Compound  Symmetry  System  Method  Remark  Result
gas-phase silylation reaction NiCl₂ + SiHCl₃ → Ni(SiCl₃)Cl + HCl  -  -  ωB97X-D3(BJ)  -  length of the first reactant's nickel–chlorine bond undergoing reaction 2.07 Å; MBO of the reacting Ni–Cl bond in reactant 1 1.15; q_Hirshfeld(Ni) in the first reactant 0.41 e; R_H–Si (reacting bond in reactant 2) 1.47 Å; Mayer bond order of the second reactant's reacting hydrogen–silicon bond 0.94
gaseous MoH2(CH3)Cp(CO)2  -  -  ωB97X-D3(BJ)  -  molecular dipole moment 3.60 D
a-Ga-Zn-O (cation ratio Ga:Zn = 1:5)  -  O atom (bonded to 4 Zn; 3.32 Å from the defect) at interstitial H (charge -1; as H on metal; nearest metals Zn at 1.6 Å, Zn at 1.7 Å, Zn at 2.7 Å, Zn at 2.9 Å and Zn at 3.0 Å)  DFT (r2SCAN)  not checked against measurements; a learned potential made the glass; usually not the lowest form at this charge; includes a lasting rearrangement of the glass; without the cell's charged background, about 0.2 eV higher per unit of positive charge; with the core hole its sign may differ  initial-state O 1s core-level shift (CLS) from the mean O binding energy in the defect-free film -0.67 eV; defect-induced initial-state shift in the O 1s binding energy of the same atom -0.25 eV
a-Ga-Zn-O (cation ratio Ga:Zn = 5:1)  -  O atom (neighbours Ga at 1.81 Å (which has 4 O), Ga at 1.83 Å (4 O), Zn at 2.27 Å (5 O)), non-defective cell, melt-quench realization 7, spectrum broadened by 1 eV, photon energies calibrated using the experimental ZnO peak  r²SCAN with a full core hole  not checked against measurements; a learned potential made the glass  O K-edge absorption cross section at the 1st of 2 peaks 1.04 Mb; O K-edge XAS intensity at the top of peak 2 of 2 (as a cross section) 1.03 Mb
4H-silicon carbide  -  complex of substitutional phosphorus on the silicon site and substitutional chlorine on the carbon site, 4H polytype, charge 0, on the C site with 4 Si at 1.88 to 1.90 Å and the Si site with 4 C at 1.89 to 1.90 Å, atom: P with 3 C at 1.81 Å and 3 Si at 2.47 Å, part of the defect  PBEsol ΔSCF on r²SCAN geometries  such values missed their lab check, which had only other elements  ΔEB(P 2p) relative to P_Si (q = +1) -1.84 eV
isolated Fe atom on bare Ge(100) with tilted surface dimers in p(2×2) order  -  including reactive configurations with the surface  r²SCAN+rVV10  this method missed its lab check; may include a change of the surface itself; an atom lies within the surface; it reacts with the surface, and a lower structure may well be missing  adatom adsorption energy vs. free atom, sign chosen so that positive means bound 4.16 eV
amorphous In-Ga oxide (In:Ga = 2:1)  -  O atom (bonded to 2 In and 2 Ga; 2.93 Å from the defect) at an O vacancy holding two H (charge +2; as one H on metal and a hydroxyl; the missing O was bonded to 2 In and 2 Ga; nearest metals Ga at 1.9 Å, In at 2.2 Å, In at 2.3 Å, Ga at 3.3 Å and Ga at 3.5 Å)  DFT (r2SCAN)  such values missed their lab check; a learned potential made the glass  ¹⁷O quadrupolar coupling constant C_Q 1.70 MHz; quadrupolar asymmetry 0.51
tungsten disulfide  P6₃/mmc  2H polytype, [2-1-10] uniaxial tension, all other stress components zero  r²SCAN+rVV10  -  transverse strain ε_[0001] under an applied tensile strain of 1% -0.1 %; transverse strain ε_[0001] under an applied tensile strain of 2.5% -0.4 %; transverse strain ε_[0001] under an applied tensile strain of 5% -0.8 %; transverse strain ε_[0001] under an applied tensile strain of 7.5% -1.3 %; transverse strain ε_[0001] under an applied tensile strain of 10% -1.7 %; transverse strain ε_[0001] under an applied tensile strain of 12.5% -2.2 %
wurtzite-structure ZnO with 8.33% cation-site occupancy by yttrium and 4.17% charge-compensating metal-site vacancies  -  no applied stress, one quasirandom Zn₄₂Y₄O₄₈ supercell, single-domain homogeneous reversal by way of the h-BN-type structure  r²SCAN+rVV10  -  c-axis spontaneous polarization, half the polarization change on switching 85.9 μC/cm²; anion switching displacement relative to the cations (mean) 1.272 Å; path-averaged dynamical charge of the anion -2.00 e
β-gallium oxide  -  complex of a gallium vacancy and substitutional hafnium on the gallium site, charge 0, spin 1, on the Ga site with 4 O at a mean 1.84 Å and the Ga site with 4 O at a mean 1.84 Å, about C2h symmetry, nucleus: Hf with 6 O at 2.06 Å, part of the defect, 3.68 Å from the atom with the most spin  hybrid DFT (HSE06)  -  net spin within the atom's Voronoi cell -0.001 electrons; integrated d spin density inside the atomic PAW sphere -0.001 electrons
Si  Fd-3m  Mn on Si's site at the perfect screw dislocation, Burgers vector 1/2⟨110⟩, line along ⟨110⟩, core structure: glide set, reconstructed with a double period, one defect per 15.4 Å of line  DFT (r2SCAN)  this method missed its lab check  defect–dislocation interaction energy at defect charge q = 0, with attraction counted as positive 1.38 eV
monoclinic hafnium oxide  -  substitutional osmium on the hafnium site, charge 0, spin 1, about C1 symmetry, nucleus: O with 1 Os at 2.01 Å and 2 Hf at 2.11 to 2.16 Å, 2.01 Å from the atom with the most spin  r²SCAN on HSE06 geometries  in a test radical the isotropic part was over 25% off the all-electron value  isotropic hyperfine parameter a for ¹⁷O -5.89 MHz; anisotropic part b of the ¹⁷O hyperfine interaction (A∥ = a_iso + 2b) -6.30 MHz
α-alumina  -  substitutional nickel on the aluminum site, total magnetization (μB): 2 for q = -1, 1 for q = -2  DD-r²SCAN  such values missed their lab check  E_rel (q = -1, from the q = -2 geometry) 1.59 eV; Huang–Rhys S of the final charge state -1 after a vertical transition at the geometry of charge state -2 30; effective phonon energy ħΩ in charge state -1, along the -1/-2 configuration coordinate 45 meV; E_rel (q = -2, from the q = -1 geometry) 1.49 eV; Huang–Rhys S of the final charge state -2 after a vertical transition at the geometry of charge state -1 32; effective phonon energy ħΩ in charge state -2, along the -1/-2 configuration coordinate 39 meV
sinoite (disilicon dinitride oxide)  -  complex of nitrogen on the oxygen site and substitutional boron on the silicon site, charge +1, spin 1/2, about C1 symmetry, nucleus: N with 3 Si at 1.66 to 1.75 Å, 2.99 Å from the atom with the most spin  r²SCAN on HSE06 geometries  -  quadrupolar coupling constant CQ for nitrogen-14 -2.02 MHz; net spin within the atom's Voronoi cell 0.017 electrons
polar orthorhombic (Pca21) HfO2 with Ca on 6.25% of the cation sites and Nb on 12.5% of the cation sites  -  stress-free, one quasi-random Hf26Nb4Ca2O64 cell, uniform polarization reversal with the polar and spacer layers swapping roles  DFT (PBEsol)  not checked against measurements; another path to the same state is lower  polarization switching barrier 65.7 meV per formula unit
gas-phase reaction Ti(OH)₃I + H₂O → Ti(OH)₄ + HI  -  -  CCSD(T)//ωB97X-D3(BJ)  the same calculation in ωB97M-V missed its lab check on transition metals' reaction enthalpies  enthalpy change of the reaction at 298 K 25.9 kJ mol⁻¹